Compound; Case; Functional; Remark; Infrared intensity (per cell, field normal to the surface) [km/mol]
otherwise clean Si(111)-2×2 with adatoms; band of the Si-H stretch of SiH bonded to four Si (one mode per cell) at the reacting site before the step H* + H* → H2(g) (at an adatom and the nearest rest atom (Si-H and Ge-H)), cell covering 1.5 square nanometres; rev-vdW-DF2; not checked against measurements; 63
amorphous SiO₂ with a surface OH density of 4.1 nm⁻²; "band of the Si-O stretch of OH bonded to Si (mixed with the Si-O stretch of O bonded to Hf and Si; the higher in wavenumber of 2 such; one mode per cell) at the reacting site after the step O-H* + O-HfBr3* → (O)2HfBr2* + HBr (earlier: HfBr4 binds at O-H and loses Br as HBr), cell covering 1.5 square nanometres"; r2SCAN+rVV10; "not checked against measurements; one small patch, and a learned potential made the glass; the product may have lower forms"; 42
adsorbate-free Mo(110); "band of the wag of H bonded to Mo and Si (the lower in wavenumber of 2 such; one mode per cell) at the reacting site before the step SiH2Cl* → SiH2* + Cl* (earlier: SiH2Cl2 dissociates at its bond to Cl), cell covering 1.1 square nanometres"; PBEsol; not checked against measurements; 0.0
amorphous InGaZnO₄ with a surface OH density of 6.9 nm⁻²; "band of the Ga-O stretch of OH bonded to Ga (mixed with the bend of OH bonded to two Zn; the lower in wavenumber of 2 such; 2 modes per cell) at the reacting site before the step O-H* + MoO2Cl2 → O-MoO2Cl* + HCl, cell covering 1.2 square nanometres"; PBEsol; "not checked against measurements; one small patch, and a learned potential made the glass"; 31
adsorbate-free Al(111); "band of the antisymmetric Ru-C stretch of CH bonded to two C and Ru (mixed with the skeletal bend at CH bonded to two C and Ru; 2 modes per cell) at the reacting site after the step RuCp2 → Ru(C5H5)* + C5H5*, cell covering 1.1 square nanometres"; rev-vdW-DF2; "not checked against measurements; the product may have lower forms"; 0.1
hydroxylated hexagonal La₂O₃(0001) surface with 10.0 OH/nm²; "band of the O-H stretch of weakly hydrogen-bonded OH bonded to three La (the higher in wavenumber of 2 such; 2 modes per cell) at the reacting site before the step O-H* + HfCl4 → O-HfCl3* + HCl, cell covering 1.2 square nanometres"; r2SCAN+rVV10; "not checked against measurements; one of several forms of this termination"; 11
hydroxylated monoclinic HfO2(-111), with 2.3 terminal OH and 2.3 bridging OH per nm²; band of the Si-O stretch of O bonded to Hf and Si (one mode per cell) at the reacting site after the step O-H* + SiH3(NSi2H6) → O-SiH3* + disilazane, 1.3 nm² cell; rev-vdW-DF2; "not checked against measurements; the product may have lower forms"; 5.0
adsorbate-free Ru(0001); band of the rock of CH2 bonded to C and three Ru (one mode per cell) at the reacting site before the step ZnEt* → Zn* + Et* (earlier: ZnEt2 dissociates at its bond to Et), cell covering 1.0 square nanometres; r2SCAN+rVV10; not checked against measurements; 0.0